First-principles data

Q: What does r²SCAN give for Ni₄Ga₃Ge (space group No. 229)?
A: The magnetic moment per atom is 0.0 μB/atom.

Q: What does r2SCAN+rVV10 give for the (11-20) surface plane of BiAsTe₃ (space group No. 160)?
A: The surface energy σ is 0.5 J/m2.

Task: estimate the r2SCAN+rVV10 result for Y₃Au₃Bi₄ (space group No. 160).
Answer: bulk modulus 50 GPa

Task: estimate the r2SCAN+rVV10 result for chalcopyrite AgGaTe₂ (temperature: 300).
Answer: r2SCAN Boltzmann-transport lattice thermal conductivity κ_l along the best-conducting direction at 300 K 1.60 W/mK, average LTC at 300 K excluding isotope scattering, from r2SCAN Boltzmann transport calculations 1.58 W/mK, four-phonon scattering rate of heat-carrying phonons normalized to their total rate at 300 K (Boltzmann equation, r2SCAN functional) 27.0 %, Λ_50 at 300 K (phonon BTE, r2SCAN) 43.9 nm, r2SCAN phonon thermal conductivity in the a direction at 300 K from Boltzmann transport theory 1.60 W/mK and phonon thermal conductivity along b at 300 K from r²SCAN Boltzmann transport calculations 1.60 W/mK
Experiment gives AgGaTe2 (I-42d) a thermal conductivity of 1 W/(m K) (chalcopyrite, 300 K).

Q: What does r²SCAN give for Sr₆YAl(BO₃)₆ (space group No. 148)?
A: The shear modulus of elasticity is 50 GPa and the elastic modulus (E) is 128 GPa.

Q: What does r²SCAN give for CsRbHfO₃ (space group No. 15)?
A: The density is 5.80 g/cm^3, the energy above the convex hull of competing phases is 19 meV/atom and the E_coh per atom is 5.40 eV per atom.

Q: What does Boltzmann equation in r2SCAN+U give for GdTiTaO₆ (space group No. 33) (temperature: 300)?
A: The mean phonon Γ/ω (r2SCAN+U, 300 K) is 2.0 % and the relative contribution of phonon coherences to the lattice thermal conductivity at 300 K (BTE, r2SCAN+U) is 10.60 %.

Q: What does r²SCAN give for the (001) surface plane of Y₃RuSe₂ (space group No. 71)?
A: The work function Φ is 3.2 eV.

Q: What does r2SCAN+rVV10 give for Ag3Au3Ge10P12 (space group C2)?
A: The r2SCAN Boltzmann-transport lattice thermal conductivity κ_l along the best-conducting direction at 300 K is 0.58 W/mK.

Q: What does r²SCAN give for Tl2Ca2Pb2Mg3Ge4S16 (space group I-42d)?
A: The r2SCAN phonon thermal conductivity in the a direction at 300 K from Boltzmann transport theory is 0.55 W/mK, the phonon thermal conductivity along b at 300 K from r²SCAN Boltzmann transport calculations is 0.55 W/mK, the c-axis lattice thermal conductivity at 300 K from the Boltzmann transport equation with r2SCAN is 0.59 W/mK, the Λ_50 at 300 K (phonon BTE, r2SCAN) is 34.3 nm, the average LTC at 300 K excluding isotope scattering, from r2SCAN Boltzmann transport calculations is 0.56 W/mK and the four-phonon scattering rate of heat-carrying phonons normalized to their total rate at 300 K (Boltzmann equation, r2SCAN functional) is 13.2 %.

Q: What does r²SCAN give for Sc₃AlO₆ (space group No. 148)?
A: The calculated smallest valence-to-conduction band separation at the same k-point is 5.04 eV.

Q: What does r²SCAN give for Ca₂IrO₄ (space group No. 189)?
A: The ΔH_f is -2.2 eV per atom.

Q: What does HSE give for BaLuAgTe₃ (space group No. 63)?
A: The calculated smallest valence-to-conduction band separation at the same k-point is 1.71 eV.

Task: estimate the HSE result for Cs2In2O3 (space group Pnc2).
Answer: calculated smallest valence-to-conduction band separation at the same k-point 2.44 eV

Q: What does r²SCAN give for KCo₄Te₄ (space group No. 38)?
A: The magnetic moment per atom is 0.0 μB/atom.

Q: What does r2SCAN+rVV10 give for the (011) surface plane of SbSiSe₃ (space group No. 14)?
A: The surface energy σ is 0.3 J/m2.

Task: estimate the Boltzmann equation in PET-OMat, on a structure that the potential relaxed and DFT didn't result for HfVO₃ (space group No. 161) (temperature: 300).
Answer: Tr(κ_L)/3 at 300 K (BTE, ML interatomic potential) 15.15 W/mK, maximum directional lattice thermal conductivity κ_lat at T = 300 K (BTE with MLIP force constants) 17.08 W/mK, min. principal κ_L (300 K, BTE, MLIP) 14.19 W/mK, ratio of maximum to minimum directional lattice thermal conductivity at 300 K from the Boltzmann transport equation with a machine learning interatomic potential 1.20, κ_L,avg (300 K, isotopically pure, BTE, MLIP) 15.21 W/mK and mean ratio of phonon linewidth to phonon frequency at 300 K from the Boltzmann equation with MLIP force constants 1.40 %

Task: estimate the Boltzmann equation in r2SCAN result for cation-ordered wurtzite Zn₃WN₄.
Answer: proportion of the phonon thermal conductivity due to interband tunnelling at 300 K in r2SCAN 0.00 %, anisotropy factor κ_lat(max)/κ_lat(min) at T = 300 K from the BTE with the r2SCAN meta-GGA 1.24, lowest principal lattice thermal conductivity at 300 K from the phonon Boltzmann equation with r2SCAN force constants 33.02 W/mK, mean fractional phonon linewidth ⟨Γ/ω⟩ at T = 300 K from r²SCAN 0.6 % and direction-averaged lattice contribution to the thermal conductivity at 300 K from Boltzmann transport theory at the r2SCAN level 37.00 W/mK

Task: estimate the HSE06, on the structure from r2SCAN+U, of the electrons alone, at long wavelengths result for YWO4 (space group Cmmm).
Answer: birefringence 0.283 and refractive index n 2.114

Task: estimate the r²SCAN result for Sc3HfN4 (space group Pm-3m).
Answer: electrical resistivity of a square nanowire 8 nm wide at 300 K (r2SCAN) 25.1 uOhm cm

Q: What does HSE06 with spin-orbit coupling give for CsPbF3 (space group Ima2)?
A: The HSE06 lowest direct band gap minus fundamental band gap, both including spin–orbit coupling is 0.04 eV, the HSE06 VBM valley splitting is 34 meV and the Rashba contribution to the spin texture at the conduction band edge (HSE06) is 14 %.

Q: What does linear response in r2SCAN give for TiNb₃ (space group No. 10)?
A: The electron-phonon coupling constant is 1.33.

Task: estimate the r2SCAN+rVV10 result for Sr₄Sb₂Te (space group No. 122).
Answer: cell volume per atom 35 Å³/atom

Q: What does Meep, on r2SCAN with the gap of HSE06 give for Li2In3Si2As (space group Imm2)?
A: The extinction ratio of the wire-grid polarizer at 365 nm is 60.7 dB and the wire-grid pass-axis transmission (365 nm) is 58 %.

Q: What does r2SCAN+rVV10 give for the (0001) surface plane of CsAu₃ (space group No. 166)?
A: The surface energy σ is 0.4 J/m2.

Task: estimate the HSE result for Li₃Be₃As₂P (space group No. 63).
Answer: calculated smallest valence-to-conduction band separation at the same k-point 2.18 eV

Q: What does r²SCAN give for the (0001) surface plane of Au₁₀Ga₂Al₃₃N₃₅ (space group No. 156)?
A: The surface energy σ is 1.0 J/m2.

Task: estimate the Boltzmann equation in r2SCAN result for wurtzite CdS (space group P63mc) (temperature: 300).
Answer: avg. lattice thermal conductivity (LTC) at 300 K with the r2SCAN meta-GGA 13.4 W/mK, lowest principal lattice thermal conductivity at 300 K from the phonon Boltzmann equation with r2SCAN force constants 12.91 W/mK, anisotropy factor κ_lat(max)/κ_lat(min) at T = 300 K from the BTE with the r2SCAN meta-GGA 1.10, r2SCAN Boltzmann-equation mean phonon linewidth relative to frequency at 300 K 0.78 % and off-diagonal share of the lattice thermal conductivity at 300 K from r2SCAN Boltzmann transport 0.30 %
Measurements on CdS (P63mc) find a thermal conductivity of 0.16 W/(cm K) (wurtzite, 298 K).

Q: What does r²SCAN give for the (401) surface of Sr2Al (space group C2/m)?
A: The work function Φ is 2.4 eV.

Q: What does r²SCAN give for Co₃RhSn₃Ge₃Te₆ (space group No. 148)?
A: The bulk modulus is 84 GPa.

Task: estimate the r²SCAN result for YSbO4 (space group P2/c).
Answer: cell volume per atom 13 Å³/atom

Task: estimate the r²SCAN result for Mg₃Zr₉C₂N₁₀ (space group No. 157).
Answer: magnetic moment per atom 0.0 μB/atom